Computed values

Q: What does r²SCAN give for Ba2Ag4AuZn3 [P-4m2]?
A: The DOS(EF) is 0.45 per eV per atom.

Q: What does r²SCAN give for Ca3Ag2Au [Cmmm]?
A: The DOS(EF) is 0.76 per eV per atom.

Q: What does r²SCAN give for Ni9S8 [Fm-3m]?
A: The DOS(EF) is 0.74 per eV per atom.

Task: estimate the r²SCAN result for YRh3C [Pm-3m].
Answer: DOS(EF) 0.093 per eV per atom

Q: What does r²SCAN give for Pt6SnGe [P4/mmm]?
A: The DOS(EF) is 0.32 per eV per atom.

Task: estimate the r²SCAN result for MgZr2In5 [Pbam].
Answer: DOS(EF) 0.34 per eV per atom

Q: What does r²SCAN give for Y5Co2Sb [Fmmm]?
A: The DOS(EF) is 0.51 per eV per atom.

Q: What does r²SCAN give for Ba4Sc3O10 [I4/mmm]?
A: The DOS(EF) is 0.64 per eV per atom.